{"compound": "C32H32N2", "space_group": "P-1", "method": "r2SCAN+rVV10", "electron DOS effective mass [mₑ]": 5.4, "electron effective density of states (Nc) at 300 K [cm⁻³]": 3.1e+20, "ΔE to next CB [eV]": 0.01, "valence-band hole effective mass [mₑ]": 7.2, "density of states effective mass of holes [mₑ]": 6.2, "300 K effective density of valence-band states NV [cm⁻³]": 3.9e+20}
{"compound": "BaTc(PO4)2", "space_group": "C2/m", "method": "r²SCAN", "mh* along a [mₑ]": 2.4, "hole effective mass along [010] [mₑ]": 4.5}